With DFT-r2SCAN, we obtain for an O atom (bonded to 1 Ga and 2 Zn; 3.31 Å from the defect) at an O vacancy (charge +2; the missing O was bonded to 1 In and 2 Zn; nearest metals Zn at 2.2 Å, In at 2.4 Å, Zn at 3.0 Å, Ga at 3.1 Å and Ga at 3.2 Å) in low-density a-InGaZnO$_4$ (ρ = 5.24 g/cm³) (remark: such values missed their lab check; a learned potential made the glass) a quadrupole coupling C_Q of ¹⁷O of 5.58 MHz and a field-gradient asymmetry η of 0.10.